First-principles data

Within hybrid DFT (HSE06), the (100) surface plane of TiPt8 (I4/mmm) (12.4-Å-thick slab) is found to have a computed band gap E_g of 0.00 eV.
The (10-10) surface of FeCo3Ni8 (P-31m) (3.7 Å film) was studied in DFT-LDA, where its computed band gap E_g equals 0.00 eV.
Within hybrid DFT (HSE06), Ta6FeIr (Pm-3) is found to have a computed band gap E_g of 0.00 eV.
Within hybrid DFT (HSE06), the (001) surface plane of YTiF6 (Fm-3m) (4.1-Å-thick slab) is found to have a computed band gap E_g of 2.00 eV.
Within r²SCAN+SOC, the (10-10) surface of W5Mo3 (R32) (6.1 Å film) is found to have a computed band gap E_g of 0.00 eV.
Within HSEsol, the (001) surface plane of HfB (Cmcm) (11.2-Å-thick slab) is found to have a computed band gap E_g of 0.00 eV. When bulk HfB (cubic, Fm-3m) is measured, the band gap is 0 eV (a metal, no gap).
Within hybrid DFT (HSE06), WP4 (C2/c) is found to have a computed band gap E_g of 0.00 eV.
A slab model of the (010) surface of MnIr5 (thickness ≈ 11 Å, Co substituted for the outermost Ir) was studied in BEEF-vdW, where its computed band gap E_g equals 0.00 eV.